DFT results

Formula & Symmetry & System & Theory & Remark & Result & observed \\
\hline
ZnHgCu$_2$ (110) & Pmmm & 4.3 Å thick & PW91 & - & density of states within about 0.2 eV of the Fermi level 0.419 states/eV per atom & - \\
CoPtNi & P3m1 & (11-20) surface, 3.9 Å film & EAM (force field) & - & surface energy 2.56 J/m² & - \\
MgCaO2 & R-3m & (10-10) surface, 3.7 Å film & rigid-ion Morse (force field) & - & surface energy 1.51 J/m² & - \\
GaAl$_2$In$_9$N$_{12}$ & P31m & - & GFN1-xTB (tight binding) & - & bulk modulus 81 GPa & - \\
AlZr$_2$N MAX phase (10$\bar{1}$0) & - & 8.5 Å thick & PET-OMat-S (machine-learned potential) & - & surface energy 1.89 J/m² & - \\
SnHfS$_4$ & Pc & - & AM05 & doubtful: the gap is so narrow that the bands may be inverted & mean electron effective mass 0.50 electron masses & - \\
SiH & P$\bar{3}$m1 & atomically thin sheet, thickness of 4 layers & r2SCAN+D3(BJ) & - & height between the outermost atoms 18.65 Å; mean spacing of the layers 4.983 Å & - \\
calcite calcium carbonate & R$\bar{3}$c & - & GGA-PBEsol & - & static dielectric constant 8.7 & static permittivity 8 (calcite) \\